Crystal  Symmetry  Method  Remark  Ta<sub>3</sub>NbO<sub>10</sub>–V<sub>3</sub>NbO<sub>10</sub> mixing energy (Amm2 endmembers as reference) [meV atom⁻¹]
orthorhombic Ta<sub>2</sub>VNbO<sub>10</sub> (tantalum vanadium niobium oxide)  Amm2  SCAN  doubtful: it includes the strain energy of another functional's geometry  15.80